a T-phase (P42/nmc) HfO₂ (110) film with 6 layers of metal ions and vacuum on both sides (planes indexed using lattice constants 3.6, 3.6, 5.2 Å, after adsorption of 1 H₂O on each face of the 26 Å² cell) was studied in LDA on r2SCAN+rVV10 geometries (remark: not checked against measurements; it may have no barrier to the lower form; sensitive to the arrangement of H; only metastable), where its magnitude of the difference between its faces' vacuum levels equals 0.03 eV. a T-phase (P42/nmc) ZrO₂ (101) film with 2 layers of metal ions and vacuum on both sides (planes indexed using lattice constants 3.6, 3.6, 5.2 Å, after adsorption of 4 H₂O on each face of the 45 Å² cell) was studied in r2SCAN on r2SCAN+rVV10 geometries (remark: not checked against measurements; sensitive to the arrangement of H), where its magnitude of the difference between its faces' vacuum levels equals 0.00 eV.